{"formula": "InGaZnO4 in a low-density amorphous state at 4.75 g/cm³", "case": "O atom (bonded to 2 In and 2 Zn at 2.00 to 2.24 Å), quenched sample no. 2, free of defects", "xc": "DFT-r2SCAN", "remark": "such values missed their lab check; a learned potential made the glass; the sign means little, as η is near 1", "¹⁷O NMR quadrupolar coupling parameter C_Q [MHz]": 3.45, "electric field gradient asymmetry parameter": 0.94}